We ran PBE+D3 on InBP2 [R3m] (on the lattice of GaBP2) and found that its D(E) averaged from about 0.2 eV below to about 0.2 eV above EF is 0.115 states/eV per atom. When AuAg3In2 [P-6m2] is calculated with PBE+D3, the D(E) averaged from about 0.2 eV below to about 0.2 eV above EF is 0.229 states/eV per atom.